We ran r2SCAN+rVV10 on a single Bi adatom on bare NiSi(010), in the setting Pnma, whose b is the shortest axis (remark: probably depends on the cell's size; the thin slab distorts; the surface is metastable, as it has a lower form) and found that its nearest-neighbor Si distance at the saddle point of the minimum-barrier hop is 2.62 angstrom, its height h at the TS of the most favorable hop, above the top atom of the clean surface is 2.05 angstrom, its Bader charge at the transition state for the most favourable hop is 0.07 e and its magnitude of the Hirshfeld atomic spin population N↑ − N↓ of the adatom at the easiest hop's saddle point is 0.00 Bohr magnetons. We ran r2SCAN+rVV10 on Rh/H/Si(100)-(2×1) (single Rh adatom, one H per dimer atom) and found that its nearest-neighbor Si distance at the saddle point of the minimum-barrier hop is 2.23 angstrom, its height h at the TS of the most favorable hop, above the top atom of the clean surface is -1.71 angstrom, its Bader charge at the transition state for the most favourable hop is -1.00 e and its magnitude of the Hirshfeld atomic spin population N↑ − N↓ of the adatom at the easiest hop's saddle point is 0.48 Bohr magnetons.